[DD-r²SCAN] alpha-alumina (R-3c), point defect Tc_{Al}, spin-polarized, total moment 3 μB at charge state +1 and 2 μB at charge state 0: ΔQ (+1/0) = 0.94 amu^½ Å, ΔR_max between charge states +1 and 0 = 0.08 Å
[HISS] 4H-SiC (P63mc), Sc on Si's site next to vanadium (V, which isn't a vacancy) on Si's site, on the quasi-cubic site of Si and the quasi-cubic site of Si, net spin 0 μB at charge 0 and 1 μB at charge -1, in a metastable form at charge 0: ΔQ (0/-1) = 0.63 amu^½ Å, ΔR_max between charge states 0 and -1 = 0.08 Å
[DD-r²SCAN] AlN (aluminum nitride), point defect Os_{Al}, spin-polarized, total moment 3 μB at charge state -2 and 2 μB at charge state -3: ΔQ (-2/-3) = 3.79 amu^½ Å, ΔR_max between charge states -2 and -3 = 0.25 Å
[DFT-HSE06] HfZrO4 (HZO) (Pc), H_{i}-Sc_{Hf}, total magnetic moment 1 μB for q = +1 and 0 μB for q = 0, metastable configuration at q = +1: ΔQ (+1/0) = 2.69 amu^½ Å, ΔR_max between charge states +1 and 0 = 0.18 Å
[DFT-r2SCAN] m-hafnium oxide, H_{i}-S_{O}, O site with Hf coordination number 3 and average bond distance 2.08 Å, supercell moment 1 μB for charge 0, 0 μB for charge -1 (remark: one charge is never the lowest (negative U)): ΔQ (0/-1) = 4.15 amu^½ Å, ΔR_max between charge states 0 and -1 = 0.55 Å
[DD-r²SCAN] GaN (gallium nitride), V_{Ga}-P_{N}, spin-polarized, total moment 0 μB at charge state -1 and 1 μB at charge state -2 (remark: the same atoms are lower as another defect): ΔQ (-1/-2) = 4.16 amu^½ Å, ΔR_max between charge states -1 and -2 = 0.53 Å
[DFT-HSE06] interstitial H near the interface of SiO2 on relaxed Si0.25Ge0.75(001), 1.2 Å into the amorphous SiO2 from interface 2, bonded to 1 Ge at charge +1, bonded to 1 Si at charge -1 (remark: one site in one model; its rebonding leaves an atom further out short of a bond; its depth differs with its charge; this method missed its lab check; includes rebonding): ΔQ (+1/-1) = 10.5 amu^½ Å
[DFT-HSE06] cubic Y2O3 (Ia-3), Cu on Y's site, on the Y site with 6 O neighbours at a mean 2.28 Å, net spin 1 μB at charge +1 and 2 μB at charge 0, in a metastable form at charge 0: ΔQ (+1/0) = 2.29 amu^½ Å, ΔR_max between charge states +1 and 0 = 0.27 Å
[HSE06+D3(BJ)] H_i near the a-Al2O3/1L-MoS2 interface, at a depth of 0.4 Å inside the single-layer MoS2 measured from interface 1, with 1 O bond(s) in the +1 charge state and 1 S bond(s) in the -1 charge state (remark: one site in one model; a metastable level; includes a wider rearrangement of the stack; this method missed its lab check; includes rebonding): ΔQ (0/-1) = 5.0 amu^½ Å
[HISS] monoclinic ZrO2 (P21/c), Au on Zr's site, net spin 1 μB at charge +2 and 0 μB at charge +1, in a metastable form at charge +1: ΔQ (+2/+1) = 2.57 amu^½ Å, ΔR_max between charge states +2 and +1 = 0.14 Å
[DFT-r2SCAN] alpha-quartz SiO2 (P3221), interstitial F, net spin 1 μB at charge 0 and 0 μB at charge -1: ΔQ (0/-1) = 3.31 amu^½ Å, ΔR_max between charge states 0 and -1 = 0.39 Å
[DFT-r2SCAN] beta-silicon nitride, Ti_{Si}-Mg_{Si}, spin-polarized, total moment 1 μB at charge state -1 and 0 μB at charge state -2: ΔQ (-1/-2) = 0.95 amu^½ Å, ΔR_max between charge states -1 and -2 = 0.09 Å